Calculated properties

| Compound | Symmetry | Case | Method | Remark | Result |
|---|---|---|---|---|---|
| interstitial Pt impurity in hydrogenated silicon nitride dielectric (amorphous SiN:H, [H] = 20 at.%) | - | mean of per-cell minimum-energy sites | DD-PBE0 on r²SCAN geometries | not checked against measurements; the glass is a bond-switching model; charge or spin leaves the guest in some cells; this method may prefer other sites | E(+2/0) - E$_{VBM}$ 1.57 eV |
| bixbyite In$_{2}$O$_{3}$ exposing an adsorbate-free (111) plane | - | O atom (bonded to H and C, and to In of the surface; donating an H bond to O) of intact adsorbed hexafluoroacetylacetone (enol), adsorbate coverage of 0.56 per nm² | r²SCAN on r²SCAN+rVV10 geometries | - | net Bader charge of the oxygen atom in the ground state -1.20 e; atoms-in-molecules (AIM) charge on O with the core vacancy present and its charge counted -0.74 e; change in adsorbate Bader electron population from the ground state to the core-hole state (overestimates electron transfer) 0.29 |
| gas-phase abstraction step [Cu(dmap)2] + CH$_{3}$ → [Cu(CH$_{3}$N(CH$_{3}$)CH$_{2}$C(CH$_{3}$)O)(dmap)] + CH$_{4}$ | - | dmap: 1-dimethylamino-2-propoxide | ωB97M-V//ωB97X-D3(BJ) | this method missed its lab check on activation energies; spin-contaminated | 298 K activation enthalpy for the singlet channel measured from the separated-reactant asymptote 21.2 kJ mol⁻¹ |
| α-cristobalite SiO2(101) with 4.9 single silanols per nm² | - | C atom (in C4H12NO3Si; bonded to 2 H, N and C; one of 2 alike) of the adsorbed product of the step O-SiH2(NEt2)* + O3 → O-SiH(NEt2)(OOOH)* (earlier: SiH2(NEt2)2 binds at O-H and loses NEt2 as HNEt2), coverage 0.61 per nm² | r²SCAN ΔSCF on r²SCAN+rVV10 geometries | not checked against measurements; the product may have lower forms | shift in C 1s binding energy relative to C bonded to 2 H, N and C in gas-phase SiH2(NEt2)2 (BDEAS) -0.01 eV; initial-state part of the C 1s shift (relative to C bonded to 2 H, N and C in gaseous SiH2(NEt2)2) 0.62 eV; final-state (screening) part of the C 1s shift (relative to C bonded to 2 H, N and C in gaseous SiH2(NEt2)2) -0.63 eV |
| B$_{2}$Zr | P6/mmm | vacancy-mediated Ir diffusion, occupying the Zr lattice site, associated with a missing Zr atom | RPBE on r²SCAN geometries | not checked against measurements; may not be converged with the cell's size | E$_{b}$(solute–vacancy), with E$_{b}$ > 0 for attraction 0.65 eV |
| bilayer of BiTeI (Te-Bi-I from the bottom) in AbC BaC stacking | - | stacking notation starts at the bottom, capitals mark anions | HSE06 on r²SCAN+rVV10 geometries | not checked against measurements | theoretical bandgap energy 1.66 eV |
| atomic H adsorbed on Si-terminated C54-TiSi2(111) precovered with 6.6 I per nm² | - | simulation cell of 1.36 nm² in the surface plane | rev-vdW-DF2 | this method missed its lab check on clean surfaces; the surface itself rearranges | H$_{2}$(g)-referenced formation energy -0.08 eV; ΔE$_{ads}$ relative to the clean surface (positive = weaker adsorption) 0.18 eV |
| reaction 1/2 [Cu(iPr-amd)]2(g) + 1/2 Al(CH3)3(g) → Cu(s) + 1/2 Al(iPr-amd)(CH3)2(g) + 1/2 HiPr-amd(g) + 1/4 C2H4(g) | - | HiPr-amd: N,N'-diisopropylacetamidine, iPr-amd: N,N'-diisopropylacetamidinate | optB88-vdW//rev-vdW-DF2 | this method missed its lab check, putting depositions too far uphill | reaction energy (electronic) -1.06 eV; ΔG$_{rxn}$ (200 °C, each gas at 1 bar) -1.26 eV; ΔG$_{rxn}$ (300 °C, each gas at 1 bar) -1.30 eV; ΔG$_{rxn}$ (400 °C, each gas at 1 bar) -1.35 eV |
| CTa$_{2}$ | P-3m1 | Pd impurity, chemical-potential range limited by precipitation of the pure elements or by vacancies forming spontaneously, without other compounds as competing phases | optB86b-vdW on r²SCAN geometries | the same calculation in r2SCAN missed its lab check | equilibrium E$_{a}$ for Ta-vacancy-assisted diffusion from the ground-state site, Ta-rich 7.71 eV; C-rich equilibrium activation enthalpy of diffusion via V_Ta, with its most stable site as the zero of energy 6.72 eV |
| Mo_Cu at the (211) twin boundary in θ-CuAl$_{2}$ | - | 0.74 nm² per solute atom | PBEsol | not checked against measurements; may depend strongly on the coverage | Rice-Wang strengthening energy per solute atom (positive = strengthening, negative = embrittling), solute in its most stable site on either fracture surface 0.12 eV |
| ordered Hf$_{0.5}$Zr$_{0.5}$O$_{2}$ | Pc | La–Ti defect pair (La$_{\mathrm{Zr}}$–Ti$_{\mathrm{Hf}}$), atomically ordered alloy, global-minimum geometry for each charge state q | HSE06 | the supercell may bias an open shell's anisotropy; not checked against measurements | minimum principal component of the elastic dipole tensor, charge state -2, Fermi level at the valence band maximum (positive for expansion) 11.9 eV; middle of the three eigenvalues of the elastic dipole P, charge state q = -2, Fermi level pinned at the VBM, P > 0 for expansion 16.7 eV; largest principal elastic dipole component, q = -2, Fermi level referenced to and set at the VBM (positive sign for lattice dilation) 25.8 eV |
| amorphous In-Ga-O with In:Ga = 3:1 | - | O atom (bonded to 3 In and 1 Ga; 3.44 Å from the defect) at interstitial H (charge -1; as a hydroxyl; nearest metals Ga at 2.7 Å, Ga at 2.7 Å, In at 2.8 Å, In at 2.8 Å and Ga at 3.2 Å) | LAK on r²SCAN geometries | such values missed their lab check; a learned potential made the glass; metals trap two of the electrons, and in HSE06 such forms are almost never as stable as charge +1; includes a lasting rearrangement of the glass | ¹⁷O QCC (C_Q) 2.45 MHz |